1. fluorinated hexagonal wurtzite (P6_3mc) ZnO(101̄0) with 11.9 F/nm², ligand transfer F* + Al(C2H5)3 → C2H5* + AlF(C2H5)2, which hands C2H5 to a top Zn atom (originally bonded to 4 F and 1 O), A = 1.34 nm² per surface cell: r2SCAN+rVV10 (remark: the surface is metastable, as it has a lower form) d(C–Zn) of the new bond in the product 1.96 angstrom